DFT results

Within revPBE, GeSi2 in P3m1 (-2.4% biaxial strain in the (11-20) plane) is found to have an atomic volume of 21 Å³/atom.